When the (110) surface plane of cubic Ba2 Li1 O6 Ru1 [Fm3̄m, cubic] (slab thickness = 5.6 Å) is calculated with HISS (remark: doubtful: this k-mesh is coarse for a metal), the ionization potential (IP) is 6.58 eV.
When the (100) surface plane of monoclinic Cs1 In1 P2 Zn1 [C2/m, monoclinic] (slab thickness = 13.3 Å) is calculated with DFT-LDA, the ionization potential (IP) is 3.77 eV.
We ran DFT (PBEsol) on the (010) surface plane of monoclinic Cu1 Hg2 In1 Se4 [Cm, monoclinic] (slab thickness = 4.2 Å) and found that its ionization potential (IP) is 5.20 eV.
When the (112̄0) surface plane of rhombohedral O3 Os1 Tl1 [R3̄, rhombohedral] (slab thickness = 5.4 Å) is calculated with DFT (PBEsol), the ionization potential (IP) is 3.34 eV.
We ran MS1 on a freestanding sheet of rhombohedral Mo1 S1 Se1 [R3m, rhombohedral] (N = 2 layers) (remark: doubtful) and found that its ionization potential (IP) is 4.81 eV.
When the (010) surface of In3Al2P5 [Cm] (6.1 Å film) is calculated with r²SCAN+D4, the ionization potential (IP) is 5.65 eV.
When the (100) surface plane of tetragonal Mg5 S1 Te4 [I4̄m2, tetragonal] (slab thickness = 4.5 Å) is calculated with DFT (PBEsol) (remark: doubtful: the cells may differ in a second way, such as a distortion that only some of them made, so their differences needn't come from the stated change), the ionization potential (IP) is 5.44 eV.
When the (010) surface plane of monoclinic As1 Ga1 In2 P2 [Cm, monoclinic] (slab thickness = 8.2 Å) is calculated with HSE03, the ionization potential (IP) is 5.47 eV.